Formula	System	Method	Remark	q(E<sub>F</sub> = E<sub>VBM</sub>), Si<sub>0.5</sub>Ge<sub>0.5</sub> [e]	Thermodynamically stable charge state at E<sub>F</sub> = E<sub>CBM</sub> in Si<sub>0.5</sub>Ge<sub>0.5</sub> [e]
an O vacancy with added H near the interface of SiO2 on relaxed Si0.5Ge0.5(001)	0.0 Å into the amorphous SiO2 from interface 1	HISS	one site in one model; shallow levels aren't counted	1	-1